Computed values

formula & system & functional & entropy relative to the separated reactants at 298 K and 1 bar [J/(mol K)] & length of the additional Ir-N bond between the two reactants [angstrom] & order of the additional iridium-nitrogen bond between the two reacting species from Mayer analysis & sum of Hirshfeld charges on the atoms of the first reactant [e] & net unpaired spin population on the atoms from the first reactant \\
\hline
reactant complex of the gas-phase abstraction Ir(Me-amd)(CO)2 + NH2 → Ir(CH3NC(CH3)NCH2)(CO)2 + NH3 & doublet; Me-amd: N,N'-dimethylacetamidinate & ωB97X-D3(BJ) & -159.2 & 1.96 & 0.99 & 0.10 & 0.78 \\